crystal; case; functional; remark; quadrupole coupling C_Q of ⁷¹Ga [MHz]; field-gradient asymmetry η
InGaZnO4 in a low-density amorphous state at 5.24 g/cm³; "Ga atom (with a share of the trapped electrons; neighbours O at 1.90, 1.90 and 1.93 Å; nearest metal Ga at 2.44 Å; 1.62 Å from the defect) at an O vacancy (charge 0; the missing O was bonded to 2 Ga and 1 Zn; nearest metals Ga at 1.5 Å, Ga at 1.6 Å, Zn at 1.9 Å, Zn at 3.1 Å and Ga at 3.7 Å)"; HSE06 on r2SCAN geometries; "such values missed their lab check; a learned potential made the glass; the sign means little, as η is near 1"; -11.0; 0.96